Calculated properties

Crystal  System  Functional  Remark  Shift on doping of the lowest level into which the conduction band edge splits [eV]  Spectral weight of the lowest level into which the conduction band edge splits [%]  Shift on doping of the second-lowest level into which the conduction band edge splits [eV]  Spectral weight of the second-lowest level into which the conduction band edge splits [%]
7.6×10²⁰ cm⁻³ Se-doped SiC (polytype 3C, F-43m, C-site dopant fraction 1.56%)  periodic array of neutral dopants, at the undoped r2SCAN lattice, no spin-orbit coupling  r²SCAN  not checked against measurements  -0.397  32  0.012  67
MgZnO2 (Pmc21) with Ge on 6.25% of the Zn sites (1.3×10²¹ cm⁻³)  ordered alloy, periodic array of neutral dopants, at the undoped r2SCAN lattice, site symmetry m, no spin-orbit coupling  LAK on r2SCAN geometries  not checked against measurements; another form is close in energy, and other methods may prefer it; the conduction band edge is ill-defined  -1.420  29  0.456  68